{"compound": "diffusion of the Al vacancy along the Σ5 (310)[001] symmetric tilt grain boundary in CsCl-type RhAl", "method": "r²SCAN", "remark": "not checked against measurements", "E_seg relative to the same defect in bulk RhAl (negative = bound) [eV]": -0.17}